## amorphous InGaZnO4, O atom (bonded to 1 In, 1 Ga and 2 Zn; 3.64 Å from the defect) at an O vacancy holding one H (charge +1; as H on metal; the missing O was bonded to 1 In, 1 Ga and 2 Zn; nearest metals Ga at 2.0 Å, Zn at 2.2 Å, Zn at 2.4 Å, In at 3.0 Å and Ga at 3.1 Å)
LAK on r2SCAN geometries results
remark: such values missed their lab check; a learned potential made the glass
quadrupole coupling C_Q of ¹⁷O: 3.03 MHz